| formula | space group | case | theory | remark | result |
|---|---|---|---|---|---|
| HfAg3NaS4 | P-43m | neutral Va(Hf), 36 atoms/cell | GGA-PBEsol | doubtful: the moment doesn't fit the electron count, so bands are partly filled on this k-mesh | net spin magnetization integrated over the cell 0.668 μB; highest spin moment of any atom 0.075 μB |
| GaRu4Nb3 | R-3m | neutral Nb(Ga), 32 atoms/cell | r²SCAN | doubtful: the result may have an error that comes from the set-up or the analysis | mean radial shift ⟨Δr⟩ of the defect's first neighbours (negative if inward) 0.006 Å |
| BiInAu | P6_3mc | - | PET-OMat-S (machine-learned potential) | - | modulus of rigidity (Hill average) 11.17 GPa; Hill Young's modulus EH 31.23 GPa; second-order elastic constant C11 78.65 GPa; second-order elastic constant C12 54.23 GPa; second-order elastic constant C13 39.07 GPa; second-order elastic constant C33 53.87 GPa |
| PtMo12Ge3 | Pmmm | As(Ge) (site 2 of 2), 1/6 substitution | GGA-PBEsol | - | substitution energy 0.4 eV |
| Fe5Zn | Cmmm | - | GGA-PBEsol | - | cell parameter a 3.966 Å; b lattice parameter 11.85 Å; c 2.879 Å; theoretical density 8.459 g/cm^3; average nearest-neighbor distance ⟨dNN⟩ 2.424 Å; min. internuclear distance 2.419 Å |
| AuPtCa2(010) | P2_1/m | 8.8 Å slab | MS0 | doubtful: it includes the strain energy of another functional's geometry | surface energy σ 0.9 J/m² |
| Nb6RuAu | Pm-3 | Cu substituting for Ru, 1 in 4 | r²SCAN | - | cell parameter a 5.176 Å; mean dopant-site bond length (CN = 12) 2.881 Å; ΔV_atom/V_atom -0.167 % |
| AlCo2Ir(110) | P4/mmm | 3.7 Å slab | r²SCAN | - | average nearest-neighbor distance ⟨dNN⟩ 2.497 Å; height difference between the highest and lowest nuclei in the film 2.177 Å; min. internuclear distance 2.490 Å |
| LaRuGe | P4/nmm | (100) surface, 8.6 Å film | HISS | doubtful: it includes the strain energy of another functional's geometry | surface energy σ 1.3 J/m² |
| SnFBr | P2_1/m | nanosheet, 3 ML | TPSS | doubtful: the cells may differ in a second way, such as a distortion that only some of them made, so their differences needn't come from the stated change | IP 5.5 eV |
| PbSnNb | Cc | - | PET-MAD-S 1.6 (machine-learned potential) | - | ΔEf 0.0 eV per atom |
| HgCd5O6 | C2/m | Zn(Cd) (site 2 of 3), 1/15 substitution | HSE | doubtful: it includes the strain energy of another functional's geometry | substitution energy -0.3 eV |
| Ba3SiO5 | I4/mcm | Mn substituting for Si, 1 in 4 | PBEsol+SOC | - | net spin magnetization integrated over the cell 3.001 μB; highest spin moment of any atom 2.408 μB; maximum absolute m_orb over all atomic sites 0.006 μB |
| Ga4WCrTi4 | P4/m | - | GGA-PBEsol | - | mean atomic volume 15 Å³/atom |
| NbTa3Ti4C8 | P-1 | S(C) (site 4 of 4), 1/16 substitution | GGA-PBEsol | - | electronic DOS in a window of about ±0.4 eV centered on the Fermi energy 0.329 states/eV per atom |
| Ni5Fe4 | - | film, in (100) orientation,, approximately 11 Å thick, {110} in cubic notation, with ruthenium replacing the outermost iron | GGA-PBEsol | - | work function 4.7 eV |
| NiVGe | P2_1/m | - | MACE-MPA-0 (machine-learned potential) | - | ΔEf -0.3 eV per atom |
| Pt3CoFe4(100) | I4/mmm | 5.6 Å slab | r²SCAN | - | electronic DOS in a window of about ±0.2 eV centered on the Fermi energy 0.827 states/eV per atom; spin polarization around the Fermi energy -58.07 %; highest spin moment of any atom 3.396 μB |
| Mo5W2Ta | I4/mmm | - | HISS | - | electronic DOS in a window of about ±0.4 eV centered on the Fermi energy 0.347 states/eV per atom |
| BiCu2Pd9 | P4/mmm | neutral Va(Pd) (site 2 of 4), 24 atoms per supercell, pure elements as reference | r²SCAN | - | ΔEf 1.2 eV |
| Pt4Rh4Ru | - | film, in (100) orientation,, approximately 8 Å thick, indexed in the unit cell of the ordered structure | vdW-DF3-opt1 | - | electronic DOS in a window of about ±0.2 eV centered on the Fermi energy 1.530 states/eV per atom |
| Au3Pd2CuCa6 | Cmmm | - | SevenNet-0 (machine-learned potential) | - | ΔEf -0.7 eV per atom |
| enargite-type copper thiophosphate | - | Te(Cu) (site 1 of 2), 1/12 substitution | M08-HX | - | computed max. energy gap near EF 3.604 eV; computed highest occupied to lowest unoccupied eigenvalue gap 3.604 eV; net spin magnetization integrated over the cell 1 μB; highest spin moment of any atom 0.566 μB |
| W2Cr | I4/mmm | (101) surface, 11.6 Å film | HSE | - | work function 3.7 eV |
| Nb5Si3 (pentaniobium trisilicide) | Fmmm | vanadium on the Nb site (4-fold site), 1/20 substitution | GGA-PBEsol | - | electronic DOS in a window of about ±0.4 eV centered on the Fermi energy 0.444 states/eV per atom |
| Ca4AsS2Cl | I4/mmm | Si substituting for As, 1 in 4 | optB88-vdW | - | net spin magnetization integrated over the cell 1 μB; highest spin moment of any atom 0.206 μB |
| Sn4CuCo | R-3m | - | GGA-PBEsol | without LO-TO splitting | ω_max(Γ) 194 1/cm |
| NbK3O2S2 | Fmm2 | - | GGA-PBEsol | - | harmonic mean of the directional hole effective masses 1.837 m_0; modulus of rigidity (Hill average) 8.77 GPa; Hill Young's modulus EH 22.30 GPa; ν_VRH 0.271; polycrystalline longitudinal elastic wave velocity vl 3.408 km/s; transverse acoustic velocity vT in polycrystalline form 1.911 km/s |
| Cu4Ca3 | R-3 | Fe(Cu) (site 1 of 3), 1/16 substitution | rMS-RPBEl | doubtful: it includes the strain energy of another functional's geometry | substitution energy 1.3 eV |
| Cs2SrPb2Se4 | C2/m | - | GGA-PBEsol | - | computed max. energy gap near EF 1.092 eV; computed highest occupied to lowest unoccupied eigenvalue gap 1.092 eV |
| NiBa3O4 | R-3c | - | r²SCAN+rVV10 | - | highest spin moment of any atom 1.377 μB |
| A15 niobium-tin | - | Co(Sn), 1/8 substitution | r²SCAN | - | electronic DOS in a window of about ±0.4 eV centered on the Fermi energy 1.073 states/eV per atom |